Calculated properties

formula & case & theory & remark & effective coordination number averaged over Mg sites & average Mg bond length [Å] & average Bader effective charge of Mg [e] & minimum distance r$_{min}$ from Mg to the O vacancy site [Å] & average bond vector change in regions remote from the dopants [Å] \\
\hline
slab model of the tetragonal ZrO$_2$ (101) surface (P42/nmc, free-standing, 6 cation layers) & indexed on a 3.6 × 3.6 × 5.2 Å cell, bare, doped with 1 Mg for Zr and 1 O vacancy per 45 Å² cell, dopants in the outermost cation layer & r²SCAN+rVV10 & not checked against measurements & 4.1 & 2.072 & 1.72 & 3.97 & 0.01 \\